Computed values

a mean-field microkinetic model on optB88-vdW//rev-vdW-DF2 (worse than guessing on published processes) run on thermal ALD of IrSi on Si-terminated IrSi(011) (axes b < a < c) from Ir(C2H4)2Cp, then SiHCl3, then H2, doses: 10 Pa for 2 s then 100 Pa for 10 s then 100 Pa for 10 s, with 5 s purges (remark: this model missed its lab check; growth from the precursor alone may be false; the model has no sink for the precursor's carbon, so any that stays limits growth; self-limited growth, off the film's composition) finished: net growth per cycle (GPC) of Ir at 300 °C = 3.3 atoms/nm², net growth per cycle (GPC) of Si at 300 °C = 0.90 atoms/nm², net growth per cycle (GPC) of Ir at 400 °C = 6.0 atoms/nm², net growth per cycle (GPC) of Si at 400 °C = 2.0 atoms/nm²
HSE run on wurtzite GaN, point defect Ge_N, spin magnetic moments of 0 and 1 μB in charge states +5 and +4, respectively, metastable in charge state +4 (remark: it has rearranged away from the named sites; the same atoms are lower as another defect; one charge is never the lowest (negative U); an unsure charge correction; from an extrapolated curve; such barriers missed their lab check, and real ones can be far lower) finished: activation barrier for capture of an electron at charge +5, Marcus model = 0.17 eV, nonradiative hole capture barrier in the Marcus approximation, charge state +4 before capture = 0.04 eV
r²SCAN run on cubic Cu (No. 225), Ta_Cu + O_i defect complex, cell with 108 lattice sites, defect–defect distance 4.13 Å, 1 bridging host atom, O 6-fold coordinated to Cu finished: change in relaxation volume upon pair formation = 0.1 Å^3, largest shift in position of any host atom = 0.23 Å, QTAIM atomic charge q(Ta) = 1.17 e, shortest Ta-Cu interatomic distance = 2.53 Å, distance of the tantalum atom from its nominal lattice position = 0.05 Å, QTAIM atomic charge q(O) = -1.15 e
PBEsol ΔSCF on r2SCAN+rVV10 geometries run on clean (110) surface of RuAl, surface Al atom (bonded to 6 Ru and 2 Al, and to N and Si of the adsorbate; 0.2 Å above the adsorbate-free surface's top heavy atom) beside reacted SiH3(NMe2) (split into C2H7NSi (on Al and Ru) and 2 × H (on Ru)), surface concentration Γ = 1.00 nm⁻² (remark: its lab check passed, but had no case like this; its calibration, in a metal, may not carry over; other products may be lower) finished: Al 2p3/2 core-level binding energy relative to EF (calibrated against one experimental peak) = 72.28 eV
r2SCAN+rVV10 run on N(Si)2 dangling-bond defect near the Si(001)/Si3N4 interface, 3.0 Å into the amorphous Si3N4 from interface 1, total charge 0, reaction: N• + H2 → N-H + H (remark: one path at one site in one model; the released atom ends up bonded, not free; an end point may not be fully relaxed; not checked against measurements) finished: Ea,rev = 1.05 eV
transition-state theory on optB88-vdW//r2SCAN+rVV10 run on a-Si3N4 surface bearing 4.3 NH2 groups and 4.3 NH groups per nm², trichloro(cyclopentadienyl)hafnium adsorbed on a full inhibitor layer of acetylacetone (enol) (bound by Hacac + NH2* → C5H7O2* + NH3; 3.4 per nm²), less one molecule per cell,, in-plane cell area 1.16 nm², pressure of the gas 10 Pa (remark: not checked against measurements; one patch of a glass that a learned potential made; the slab has a lower form; with estimated vibrations) finished: log10 of the equilibrium fractional coverage by the intact molecule at 250 °C, ignoring reactions = -5.9
RPBE run on diffusion of the Co vacancy along the coincidence interface of Si-terminated CoSi2(111) with β-Si3N4(0001), matched at 4:1 surface cells, rotated by 0°, Si3N4 strained by -1.2% and -1.2% (remark: the same calculation in r2SCAN missed its lab check; an idealized interface) finished: migration energy along [-101] = 2.81 eV, migration energy along [1-21] = 2.81 eV, lowest-direction migration energy relative to bulk = 0.49 eV, migration barrier in the easiest direction minus the bulk's, plus the segregation energy = -0.27 eV
r²SCAN run on rhombohedral Li1 Nb1 O3 (No. 161), LiNbO3-type crystal, [2-1-13] tensile test, cell otherwise free to relax finished: length of the most stretched Nb–O bond at 10% tensile strain = 2.595 Å
r2SCAN+rVV10 run on a free-standing (101) film of 8 cation layers cut from polar orthorhombic (Pca21) HfO2, polar axis c, with 2 × (OH⁻ added on the positive face and H⁺ added on the negative face) per 36 Å² cell (remark: not checked against measurements) finished: average Bader charge on the cations of cation plane 1, counting from the surface with positive polarization charge = 2.60 e, average Bader charge on the cations of cation plane 2, counting from the surface with positive polarization charge = 2.65 e, average Bader charge on the cations of cation plane 3, counting from the surface with positive polarization charge = 2.66 e, average Bader charge on the cations of cation plane 4, counting from the surface with positive polarization charge = 2.66 e, average Bader charge on the cations of cation plane 5, counting from the surface with positive polarization charge = 2.66 e, average Bader charge on the cations of cation plane 6, counting from the surface with positive polarization charge = 2.66 e
r²SCAN run on cubic Co1 Si2 (No. 225), CaF2 prototype, biaxial strain εxx = εyy > 0 with σzz = 0, z normal to (100) (remark: past the first instability in r2SCAN) finished: in-plane normal stress in the [010] direction at the highest stress (tensile positive, compressive negative) = 32.4 GPa, in-plane normal stress perpendicular to [010] at maximum stress (tension positive) = 32.4 GPa, minimum Si–Si distance at maximum stress among atoms that are neighbors in the unstrained crystal = 2.35 Å, length of the longest original Si–Si bond at the stress maximum = 3.29 Å, minimum Co–Si distance at maximum stress among atoms that are neighbors in the unstrained crystal = 2.61 Å, largest separation of initially neighbouring cobalt and silicon atoms at the highest stress reached = 2.61 Å
HSE run on an O vacancy with added N near the interface of amorphous Al2O3 on amorphous InGaZnO4, 1.6 Å into the amorphous InGaZnO4 from interface 2 (remark: one site in one model; includes a wider rearrangement of the stack; a lower structure may be missing; an unsure charge correction; not checked against measurements) finished: defect passivation energy, N2 molecule reference, mid-gap Fermi level of amorphous InGaZnO4 (negative = energy released) = 2.86 eV, energy of reaction for passivation from NH3 with 3/2 H2 given off, Fermi energy at midgap of amorphous InGaZnO4 (negative = exothermic) = 3.97 eV
r²SCAN run on alpha-Al2O3 (No. 167), C_Al-Hf_Al, charge +2, C3 symmetry, atom: the defect's C, with 3 O as neighbours finished: single-atom spring constant k_max along the stiffest direction with all other atoms clamped = 67.4 eV/Å², second-largest eigenvalue of the single-atom Hessian (all other atoms frozen) = 67.1 eV/Å², on-site force constant along the softest direction (all other atoms fixed) = 23.9 eV/Å²
RPBE//rev-vdW-DF2 run on the reaction RuH2* + H* → RuH* + H2* on Ru(0001) (remark: this method puts whole depositions too far uphill) finished: energy change of the surface reaction, each species adsorbed on its own = 0.51 eV
r2SCAN+rVV10 run on diamond(111) with one C–H bond at each surface C atom, band of the umbrella of CH3 bonded to Si (mixed with the bend of CH bonded to three C; 2 modes per cell) at the reacting site after the step C-H* + SiMe3(NMe2) → C-SiMe3* + HNMe2, cell area 0.9 nm² (remark: the product may have lower forms) finished: proportion of the band due to the named motion = 62 %
HSE06 on r2SCAN+rVV10 geometries run on rutile TiO2 with 1 Sn for Ti in 8 formula units, (110) film at -2% biaxial strain, space group C2/m (remark: not checked against measurements) finished: calculated band gap = 3.6 eV
HSE06 (relaxed in HSE06) run on interstitial F in non-crystalline In-Ga oxide of metal ratio In:Ga = 1:1, site where it relaxes to a fluoride ion in charge state -1, F coordinated to two In atoms at 2.16 and 2.28 Å, EF at the CBM, relative to ½F2 (remark: a learned potential made the glass; not checked against measurements; one site in one model) finished: E^f (q = -1) = -3.27 eV